DFT results

crystal, space group, functional, result
orthorhombic In2BaSe4, Cccm, r²SCAN+rVV10, Vzz(Ba) 4.15 ×10²¹ V/m²; (Vxx − Vyy)/Vzz at the Ba site 0.71; Ba quadrupolar coupling constant CQ (absolute value) 23.7 MHz; highest Ba NQR frequency 12.8 MHz; Vzz(In) -6.17 ×10²¹ V/m²; (Vxx − Vyy)/Vzz at the In site 0.52
monoclinic NbTe3O9, Cc, r²SCAN, calculated minimum direct band gap 0.67 eV; calculated energy gap including spin-orbit interaction 0.67 eV